Calculated properties

| formula | space group | theory | formation energy from the elements [eV/atom] |
|---|---|---|---|
| TiRuRhAl | No. 99 | vdW-DF-cx | -0.91 |
| HfIr₂In | No. 123 | DFT-r2SCAN | -0.67 |